Task: estimate the HISS result for Ga at the As site near the cation-terminated In<sub>0.5</sub>Ga<sub>0.5</sub>As(001) interface with Al<sub>2</sub>O<sub>3</sub> on top (interface 1 (Al<sub>2</sub>O<sub>3</sub> on the upper cation-terminated (001) face of In<sub>0.5</sub>Ga<sub>0.5</sub>As), 8.0 Å into In<sub>0.5</sub>Ga<sub>0.5</sub>As, bonded to 2 Ga + 2 In) (remark: one site in one model; shallow levels aren't counted).
Answer: stable charge state at the VBM of In<sub>0.5</sub>Ga<sub>0.5</sub>As 0.00 e and stable charge state for the Fermi level at the In<sub>0.5</sub>Ga<sub>0.5</sub>As conduction band minimum -1 e